Calculated properties

HISS gives the (1 1 0) face of Sc4ZrRu5 in No. 123 (film 9.0 angstroms in thickness) an electronic DOS in a window of about ±0.2 eV centered on the Fermi energy of 0.539 states/eV per atom. DFT-PBEsol predicts that the (1 1 0) face of Hf2ZnSi in No. 11 (film 8.9 angstroms in thickness) has an electronic DOS in a window of about ±0.2 eV centered on the Fermi energy of 0.757 states/eV per atom. DFT-r2SCAN gives a (100)-oriented slab of Ca3Mg2Al7 (ca. 14 Å thick, in the ordered crystal's own setting, outermost Al sites occupied by Cd) (remark: doubtful: a label or description may not fit the structure that was computed) an electronic DOS in a window of about ±0.2 eV centered on the Fermi energy of 0.442 states/eV per atom. DFT-r2SCAN predicts that the (0 1 0) face of Zr6FeCo5 in No. 65 (film 13.3 angstroms in thickness) has an electronic DOS in a window of about ±0.2 eV centered on the Fermi energy of 0.607 states/eV per atom, a DOS spin polarization near E_F of 11.45 % and a largest local spin magnetic moment μ_spin of 1.563 μ_B. DFT-r2SCAN predicts that the (1 0 1) face of Ca3Pd2 in No. 127 (film 14.5 angstroms in thickness) has an electronic DOS in a window of about ±0.2 eV centered on the Fermi energy of 0.496 states/eV per atom. DFT-HSE06 predicts that the (1 0 0) face of TiMo in No. 59 (film 11.1 angstroms in thickness) has an electronic DOS in a window of about ±0.2 eV centered on the Fermi energy of 0.859 states/eV per atom. N12 gives the (1 0 1) face of PtAuSn4 in No. 123 (film 15.2 angstroms in thickness) (remark: doubtful) an electronic DOS in a window of about ±0.2 eV centered on the Fermi energy of 0.465 states/eV per atom. DFT (LDA) predicts that Mn3Ni in No. 194 has an electronic DOS in a window of about ±0.2 eV centered on the Fermi energy of 0.648 states/eV per atom. GAM predicts that a (110)-oriented slab of MgSc3Pd2 (t ≈ 12 Å, outermost Mg atoms replaced with Cd) has an electronic DOS in a window of about ±0.2 eV centered on the Fermi energy of 1.039 states/eV per atom. DFT-PBEsol gives Ce2O2S in No. 164 an electronic DOS in a window of about ±0.2 eV centered on the Fermi energy of 2.107 states/eV per atom, a DOS spin polarization near E_F of 85.83 % and a largest local spin magnetic moment μ_spin of 0.760 μ_B. optB88-vdW predicts that the (1 0 1) face of LaPd4In2 in No. 139 (film 13.1 angstroms in thickness) has an electronic DOS in a window of about ±0.2 eV centered on the Fermi energy of 0.484 states/eV per atom. vdW-DF-cx gives the (1 0 1) face of FeCo3Ga2 in No. 123 (film 10.8 angstroms in thickness) an electronic DOS in a window of about ±0.2 eV centered on the Fermi energy of 0.744 states/eV per atom, a DOS spin polarization near E_F of -21.78 % and a largest local spin magnetic moment μ_spin of 2.894 μ_B. DFT-r2SCAN predicts that the (1 0 0) face of HfTiNi2 in No. 11 (film 14.2 angstroms in thickness) has an electronic DOS in a window of about ±0.2 eV centered on the Fermi energy of 0.668 states/eV per atom. DFT-HSE06 predicts that a (001)-oriented slab of MgScPt (ca. 8 Å thick, in the ordered crystal's own setting, outermost Sc sites occupied by Ti) has an electronic DOS in a window of about ±0.2 eV centered on the Fermi energy of 0.652 states/eV per atom. vdW-DF-cx predicts that a (10-10)-oriented slab of AuGa (t ≈ 10 Å, outermost Ga atoms replaced with Si) (remark: doubtful) has an electronic DOS in a window of about ±0.2 eV centered on the Fermi energy of 0.341 states/eV per atom. DFT-PBEsol predicts that Co2AgSn4 in R-3m has an electronic DOS in a window of about ±0.2 eV centered on the Fermi energy of 0.533 states/eV per atom. HSE12 predicts that the (1 0 0) face of Mg3Ag2Ga9 in No. 12 (film 12.0 angstroms in thickness) (remark: doubtful) has an electronic DOS in a window of about ±0.2 eV centered on the Fermi energy of 0.270 states/eV per atom. DFT-r2SCAN predicts that the (11-20) face of TiMoC in No. 160 (film 6.0 angstroms in thickness) has an electronic DOS in a window of about ±0.2 eV centered on the Fermi energy of 0.819 states/eV per atom. DFT-HSE06 gives the (1 0 1) face of Y5RhPd4 in No. 123 (film 13.5 angstroms in thickness) an electronic DOS in a window of about ±0.2 eV centered on the Fermi energy of 0.436 states/eV per atom. r²SCAN+D3(BJ)-ATM gives the (11-20) face of MgScS2 in No. 166 (film 10.8 angstroms in thickness) an electronic DOS in a window of about ±0.2 eV centered on the Fermi energy of 0.612 states/eV per atom. TM gives CrAl3 in P63/mmc an electronic DOS in a window of about ±0.2 eV centered on the Fermi energy of 0.437 states/eV per atom, a DOS spin polarization near E_F of 7.02 % and a largest local spin magnetic moment μ_spin of 2.478 μ_B. rMS-RPBEl predicts that the (11-20) face of η-Ti3N2 (film 8.9 angstroms in thickness) has an electronic DOS in a window of about ±0.2 eV centered on the Fermi energy of 0.552 states/eV per atom. HISS predicts that the (1 1 0) face of Rh2Pt3 in No. 139 (film 7.7 angstroms in thickness) has an electronic DOS in a window of about ±0.2 eV centered on the Fermi energy of 0.838 states/eV per atom. DFT-PBEsol predicts that SrNi5P2 in No. 71 has an electronic DOS in a window of about ±0.2 eV centered on the Fermi energy of 0.699 states/eV per atom. r²SCAN+rVV10 gives the (1 1 0) face of Sr4Mg3Ag in No. 123 (film 14.3 angstroms in thickness) an electronic DOS in a window of about ±0.2 eV centered on the Fermi energy of 0.838 states/eV per atom. DFT-r2SCAN gives Mg2Y3Sc in P4/mmm an electronic DOS in a window of about ±0.2 eV centered on the Fermi energy of 1.329 states/eV per atom. BEEF-vdW predicts that the (1 0 1) face of PtAu4 in No. 87 (film 10.3 angstroms in thickness) has an electronic DOS in a window of about ±0.2 eV centered on the Fermi energy of 0.322 states/eV per atom. DFT-r2SCAN gives the (1 0 1) face of BaScAs in No. 129 (film 7.9 angstroms in thickness) an electronic DOS in a window of about ±0.2 eV centered on the Fermi energy of 1.125 states/eV per atom. DFT-HSE06 gives La3Ir2PtSn3 in No. 189 an electronic DOS in a window of about ±0.2 eV centered on the Fermi energy of 0.385 states/eV per atom. DFT (LDA) predicts that a (110)-oriented slab of Ti2NbCo (ca. 8 Å thick, in the ordered crystal's own setting, outermost Co sites occupied by Ir) has an electronic DOS in a window of about ±0.2 eV centered on the Fermi energy of 1.082 states/eV per atom. r²SCAN+rVV10 predicts that the (11-20) face of V2PdAgS4 in No. 164 (film 6.2 angstroms in thickness) has an electronic DOS in a window of about ±0.2 eV centered on the Fermi energy of 0.392 states/eV per atom. HISS gives Ta2Rh2In in No. 139 an electronic DOS in a window of about ±0.2 eV centered on the Fermi energy of 0.431 states/eV per atom.